Task: estimate the PET-OMat-S (machine-learned potential) result for CrHfP (space group P-62m, #189).
Answer: formation energy -0.94 eV per atom

Task: estimate the DFT-r2SCAN result for CuKH2 (space group C2/m, #12).
Answer: volume 15.7 Å³ per atom

Q: What does DFT-HSE06 give for a Hf-for-Ta substitution in GaCoTaLi (space group F-43m, #216) (1-in-8 replacement) (remark: doubtful: it includes the strain energy of another functional's geometry)?
A: The substitution energy is 0.01 eV.

Task: estimate the DFT-HSE06 result for Ti substituting for Y in Mg2YAg (space group Cmcm) (1 in 8).
Answer: substitution energy 1.48 eV

Q: What does PET-OMat-S (machine-learned potential) give for a Ti-for-In substitution in CsCl-type InPd (1-in-16 replacement)?
A: The substitution energy is -0.20 eV.

Q: What does DFT-r2SCAN give for a (10-10)-oriented surface of CoRu5 (space group R32, #155) (8.0 Å thick film)?
A: The work function is 4.36 eV.

Task: estimate the DFT-PBEsol result for PtLi2O3 (space group C2/m, #12).
Answer: volume 9.2 Å³ per atom

Q: What does DFT-PBEsol give for ScZrN2 (space group P4/mmm) (remark: doubtful)?
A: The density of states within about 0.4 eV of the Fermi level is 0.229 states/eV per atom.